Computed values

crystal; space group; method; G-modulus [GPa]; Young's modulus [GPa]
Lu2O2S (lutetium oxysulfide); No. 164; r2SCAN+rVV10; 78; 198
BaSb2F12; P-1; r2SCAN+rVV10; 17; 43
CaSb2Te4; No. 166; r2SCAN+rVV10; 20; 50
Sr4CoNbO8; Cmmm; r2SCAN meta-GGA; 83; 208